{"compound": "Al2PSb", "space_group": "R3m", "system": "at 2 GPa", "method": "r2SCAN", "volume [Å³/atom]": 24}
{"compound": "PbSe2", "space_group": "Fd-3m", "method": "PBEsol", "volume [Å³/atom]": 27}
{"compound": "Ti2AlC MAX phase", "space_group": "P63/mmc", "method": "OFR2", "volume [Å³/atom]": 14}
{"compound": "Pb2SeTe", "space_group": "Pmmn, orthorhombic", "method": "r2SCAN", "volume [Å³/atom]": 33}